First-principles data

compound & space group & method & HSE06+G0W0 offset of the lowest empty d level above the conduction band minimum [eV] \\
\hline
Mn3PdO8 & R-3m & spin-polarised G₀W₀@HSE06 & 0.00 \\